DFT results

crystal	system	functional	remark	result
N vacancy in a TiN(001)/amorphous HfO$_2$/TiN(001) stack with 5.2 more O per nm²	in the electrode's outer plane at interface 1, at a site bonded to 1 Hf + 5 Ti, 8.6×10¹³ per cm²	DFT (PBEsol)	one site in one model; the defect moves or rebonds away from this site; not checked against measurements	formation energy at the electrode's Fermi level (against N2 molecules) 1.04 eV
oxygen vacancy in TiN(001)/m-ZrO$_2$(010)/TiN(001) stack with oxygen content raised by 5.5 atoms per nm²	9.7 Å from the electrode's outer plane at interface 1, in the monoclinic ZrO2, at a site bonded to 4 Zr, 9.2×10¹³ per cm²	HSE06 hybrid DFT	one site in one model; not checked against measurements	formation energy at the electrode's Fermi level (against O2 molecules) 6.24 eV; scavenging energy to move this site's O into the electrode (negative if favourable) (on an inner site of the electrode's N, which is pushed towards the interface or into it) 5.32 eV; scavenging energy to move this site's O into the electrode (negative if favourable) (in a vacancy of N that the electrode already has) 1.79 eV; energy to move this site's O to the nearer interface (negative if favourable) 4.30 eV
Ti substituting for Hf in a stack of monoclinic HfO$_2$(010) sandwiched between Mo(110) electrodes with 5.6 extra O atoms/nm²	3.2 Å from the electrode's outer plane at interface 1, in the monoclinic HfO2, at a site bonded to 7 O, 9.4×10¹³ per cm²	LAK	one site in one model; not checked against measurements	formation energy at the electrode's Fermi level (against hcp Ti and hcp Hf) 1.15 eV
an O vacancy in a stack of amorphous HfO2 between W(110) electrodes	4.1 Å from the electrode's outer plane at interface 1, in the amorphous HfO2, at a site bonded to 4 Hf, 8.8×10¹³ per cm²	r2SCAN meta-GGA	one site in one model; includes a wider rearrangement of the stack; not checked against measurements	formation energy at the electrode's Fermi level (against O2 molecules) 5.25 eV; scavenging energy to move this site's O into the electrode (negative if favourable) (between the electrode's inner atoms) 5.42 eV; energy to move this site's O to the nearer interface (negative if favourable) 0.74 eV
substitutional N at the O site in orthorhombic Hf$_{0.5}$Zr$_{0.5}$O$_2$ between TiN(111) electrodes with an excess of 5.6 O per nm²	1.5 Å from the electrode's outer plane at interface 1, at a site bonded to 2 Hf + 3 Ti, 6.3×10¹³ per cm²	DFT (PBEsol)	one site in one model; not checked against measurements	formation energy at the electrode's Fermi level (against N2 molecules and O2 molecules) 1.64 eV
N on O's site in a stack of amorphous Al2O3 between Mo(110) electrodes	1.1 Å from the electrode's outer plane at interface 1, at a site bonded to 1 Al + 3 Mo, 8.9×10¹³ per cm²	DFT (PBEsol)	one site in one model; not checked against measurements	formation energy at the electrode's Fermi level (against N2 molecules and O2 molecules) 2.29 eV
N in place of O in the a-SiO$_2$ stack between Ru(0001) electrodes, with an added 1.1 O/nm²	4.4 Å from the electrode's outer plane at interface 1, in the amorphous SiO2, at a site bonded to 2 Si, 10.5×10¹³ per cm²	LAK	one site in one model; not checked against measurements	formation energy at the electrode's Fermi level (against N2 molecules and O2 molecules) 4.83 eV
interstitial H in a heterostructure of monoclinic HfO$_2$(010) between Pt(111) electrodes	3.8 Å inside the electrode from interface 1, 9.4×10¹³ per cm²	r2SCAN meta-GGA	one site in one model; only metastable here; not checked against measurements	formation energy at the electrode's Fermi level (against H2 molecules) 0.38 eV
interstitial oxygen in an m-HfO$_2$(001) stack contacted on both sides by TaN(001) electrodes	1.9 Å from the electrode's outer plane at interface 1, 7.5×10¹³ per cm²	DFT (PBEsol)	one site in one model; the defect moves or rebonds away from this site; not checked against measurements	formation energy at the electrode's Fermi level (against O2 molecules) -6.09 eV
O interstitial in a TiN(001)-electroded amorphous Al$_2$O$_3$ stack with 5.2 extra O atoms per nm² of area	3.2 Å inside the electrode from interface 1, 8.6×10¹³ per cm²	LAK	one site in one model; not checked against measurements	formation energy at the electrode's Fermi level (against O2 molecules) 1.71 eV
La on Zr's site in a stack of orthorhombic Hf0.5Zr0.5O2 between W(001) electrodes with 6.0 more O per nm²	8.0 Å from the electrode's outer plane at interface 1, in the orthorhombic Hf0.5Zr0.5O2, at a site bonded to 7 O, 7.5×10¹³ per cm²	LAK	one site in one model; not checked against measurements	formation energy at the electrode's Fermi level (against double hcp La and hcp Zr) 1.14 eV